First-principles data

Within r2SCAN+rVV10, the (0001) face of potassium silver phosphide K₃Ag₃P₂ in R-3m, no. 166 is found to have an ionization potential of 2.45 eV.

The (01-12) face of magnesium nickel manganese oxide Mg₄NiMn₃O₈ in R-3m, no. 166 was studied in r2SCAN+U, where its surface energy per unit area equals 0.94 J/m².

the potassium indium aluminum selenide KIn₃Al₄Se₈ in P1, no. 1 was studied in r2SCAN+rVV10, where its K_0 equals 23 GPa.

VMoS₄F in P-1, no. 2 was studied in r2SCAN+rVV10, where its volume equals 18.1 Å3/atom.

Within r2SCAN+U, the yttrium copper cadmium arsenide YCuCdAs₂ in P3m1, no. 156 is found to have a K_0 of 60 GPa.

Within r2SCAN, Y4GaN5 in R-3m is found to have a formation enthalpy of -1.44 eV/atom.

Within r2SCAN+U, the iron scandium aluminum oxide FeSc₂AlO₆ in P31m, no. 157 is found to have a volume of 10.7 Å3/atom.

the Pt-Cd compound PtCd in P2₁3, no. 198 was studied in r2SCAN+rVV10, where its volume equals 17.4 Å3/atom.

the W-Ga compound WGa₉ in C2/m, no. 12 was studied in r2SCAN, where its density equals 7.10 g/cc, its energy relative to competing phases equals 62 meV per atom, its E_coh per atom equals 3.34 eV/atom and its electronic DOS g(E_F) equals 0.22 per eV per atom.

Within r2SCAN+rVV10, Au₂O₃Se₃S in P2₁, no. 4 is found to have a volume of 19.9 Å3/atom.

Sc2Ta2N in P4/nmm was studied in r2SCAN (remark: the magnetic order is undecided), where its total magnetic moment per atom equals 0.10 Bohr magnetons per atom.

Within r2SCAN, the yttrium scandium silicide Y₃ScSi₃ in Pnma, no. 62 is found to have a formation enthalpy of -0.84 eV/atom.

Th₂N₂Te in I4/mmm, no. 139 was studied in HSE06, where its calculated VBM–CBM gap equals 2.34 eV.

Within Slack's formula on r2SCAN's elastic constants, AlSi3C3N in P3m1 is found to have a lattice thermal conductivity at 300 K from the Slack model of 109.4 W m-1 K-1.

Within r2SCAN, niobium dioxide fluoride in R-3m, no. 166 is found to have a density of 3.35 g/cc, an energy relative to competing phases of 144 meV per atom and an E_coh per atom of 6.20 eV/atom. In the lab, NbO2F (Pm-3m) shows a density of 4 g/cm³.

Within r2SCAN+U, Ba₂La₄CuPtO₁₀ in Cmmm, no. 65 (remark: not an altermagnet) is found to have a maximum spin polarization of the current over all directions of 0.00 %, a maximum altermagnetic spin splitting of 0.00 eV and an avg. altermagnetic splitting ΔE_avg of 0.000 eV.

HgNiSe2 in P1 was studied in r2SCAN+rVV10, where its total magnetic moment per atom equals 0.00 Bohr magnetons per atom.

The (0001) surface of Mg3Hf5B8 in P-3m1 was studied in r2SCAN, where its surface energy per unit area equals 0.76 J/m².

Within r2SCAN, rutile-type chromium(IV) oxide is found to have a shear elastic modulus of 125 GPa and a tensile modulus of 321 GPa.

Within r2SCAN, niobium(IV) oxide in Pbca, no. 61 is found to have a formation enthalpy of -2.74 eV/atom. Experimentally, NbO2 (I41/a) has a formation enthalpy of -796.2 kJ/mol (298 K).

the lithium gadolinium hafnium oxide LiGdHfO₄ in P2/c, no. 13 was studied in r2SCAN, where its total magnetic moment per atom equals 0.00 Bohr magnetons per atom.

Within r2SCAN+rVV10, SnSbTe in P-3m1 is found to have a shear elastic modulus of 31 GPa and a tensile modulus of 76 GPa.

GeRu2O7 in Fmmm was studied in r2SCAN+rVV10, where its maximum atomic magnetic moment μ_max equals 1.15 Bohr magnetons, its saturation magnetization equals 0.00 T and its energy of the lowest non-ferromagnetic order relative to the ferromagnetic state equals -234 meV per magnetic atom.

The (01-15) surface of MgIn2Sn2Sb2 in R-3m was studied in r2SCAN, where its WF equals 4.53 eV.

Within r2SCAN+rVV10, the lead indium gallium telluride Pb₂InGaTe₅ in I4/mmm, no. 139 is found to have a volume of 36.5 Å3/atom.

The (001) face of potassium beryllium phosphide KBe₄P₃ in P4/mmm, no. 123 was studied in r2SCAN, where its ionization potential equals 1.31 eV.

Within r2SCAN, the iron silicide FeSi₃ in P4/nmm, no. 129 (remark: the magnetic order is undecided) is found to have a maximum atomic magnetic moment μ_max of 0.46 Bohr magnetons, a saturation magnetization of 0.00 T, an absolute spin polarisation at the Fermi level of 0.00 % and an energy of the lowest non-ferromagnetic order relative to the ferromagnetic state of -3 meV per magnetic atom.

Na2LiMnAs2 in Ibam was studied in r2SCAN, where its formation enthalpy equals -0.65 eV/atom.

Within r2SCAN, the cobalt germanide CoGe₇ in R-3m, no. 166 is found to have a density of 5.80 g/cc, an energy relative to competing phases of 90 meV per atom, an E_coh per atom of 3.92 eV/atom and an electronic DOS g(E_F) of 0.32 per eV per atom.

Within a fit to the RPA's screening (on r2SCAN's bands), aluminium orthoborate in C2/c, no. 15 is found to have a range-separation parameter of 1.58 Å⁻¹.

Within r2SCAN+rVV10, CuSc2Te2F4 in I41/amd is found to have a volume of 18.6 Å3/atom.

the Fe-Ag-Al compound FeAgAl₂ in Pmmn, no. 59 was studied in r2SCAN, where its total magnetic moment per atom equals 0.00 Bohr magnetons per atom.